DFT results

Within PBEsol, TiSnF6 [C2] is found to have a compression modulus of 15 GPa.